Computed values

DD-r2SCAN + one-dimensional multiphonon theory with HSE06 coupling predicts that Tc on Ga's site in InGaZnO4 (P2/m) (with its cations ordered, net spin 3 μB at charge +1 and 4 μB at charge 0) (remark: other routes probably dominate; such values missed their lab check badly, and real capture can be far faster) has an electron capture cross section by direct multiphonon emission at 300 K for the defect in charge state +1 of 6e-14 cm².